First-principles data

When a free-standing 0.84 nm diameter [001] nanowire of ZrSi2 [Cmcm] (12 atoms per repeat, as Zr4Si8, 300 K, current along the wire) is calculated with PBEsol on rescaled r2SCAN geometries (remark: not checked against measurements), the G_ball is 2.98 G₀, the ballistic Landauer conductance per cross-sectional area G/A is 0.429 ×10¹⁵ S/m², the specific ballistic conductance (G/A) divided by its bulk value is 1.14, the relative conductivity σ/σ_bulk (constant-τ approximation, same τ for both) is 0.418 and the percentage of ballistic conductance carried by majority-spin electrons is 51 %.

When a suspended 0.77 nm diameter [110]-oriented nanowire of purple plague (AuAl2) [Fm-3m] (11-atom Al7Au4 repeat unit, axial transport at 300 K) is calculated with r2SCAN meta-GGA (remark: not checked against measurements), the G_ball is 4.55 G₀, the ballistic Landauer conductance per cross-sectional area G/A is 0.754 ×10¹⁵ S/m², the specific ballistic conductance (G/A) divided by its bulk value is 1.06 and the relative conductivity σ/σ_bulk (constant-τ approximation, same τ for both) is 0.954.